rhombohedral BiFeO3 [R3c], +2% biaxial strain in the (10-10) plane, other dimensions held; PBEsol; magnetization M: 0.00 μB/atom; vs experiment: BiFeO3 (perovskite): saturation moment per atom = 0.01 μB (in a saturating field, 5 K, weak ferromagnetism of canted antiferromagnet, epitaxial film, SQUID magnetometry)
NbMo3Se2Te6 [P3m1, no. 156]; HSE06; magnetization M: 0.07 μB/atom